Calculations on Si: the Si(001) surface with 3 Al and 1 O added, structure f13a5f with PBEsol yield a total energy change from the initial state of 0.34 eV.